DFT results

trigonal Mo₂SSeTe₂ (P3m1), (0001) biaxial strain, ε = +0.75% by SevenNet-0+D3(BJ) (machine-learned potential) => E_strained − E_unstrained 1.446 meV per atom, ⟨σ∥⟩ (tension positive) 1.425 GPa
Sc2HfO5 (Cmc21), -2.4% uniaxial strain along [100] by WC => E_strained − E_unstrained 4.816 meV per atom, longitudinal stress in uniaxial tension (+) or compression (−) -4.821 GPa
monoclinic NiOs₃Sb₃As₅ (Pm), (001) biaxial strain, ε = -3% by DFT-PBE => E_strained − E_unstrained 31.46 meV per atom, ⟨σ∥⟩ (tension positive) -9.350 GPa
tetragonal SnCsI₂Br (P4/mmm), (001) biaxial strain, ε = +1.6% by DFT-PBE (remark: doubtful) => E_strained − E_unstrained 2.821 meV per atom
rhombohedral Al₂NP (R3m), [11̄00] axis strained by -3%, remaining dimensions unchanged by PBE+D3 => E_strained − E_unstrained 7.795 meV per atom, longitudinal stress in uniaxial tension (+) or compression (−) -5.715 GPa
monoclinic Ti₃HfO₈ (C2/m), (100) biaxial strain, ε = +3% by MACE-MPA-0+D3(BJ) (machine-learned potential) => E_strained − E_unstrained 18.48 meV per atom, ⟨σ∥⟩ (tension positive) 9.075 GPa
AlCl₃, two-dimensional crystal, isotropic in-plane strain of +3% by PET-OMat-S (machine-learned potential) => E_strained − E_unstrained 11.07 meV per atom, average in-plane stress (tensile positive) 1.428 N/m
InScAl2N4 (P3m1), +2% biaxial strain in the (10-10) plane by SevenNet-l3i5 (machine-learned potential) => E_strained − E_unstrained 8.504 meV per atom, ⟨σ∥⟩ (tension positive) 5.211 GPa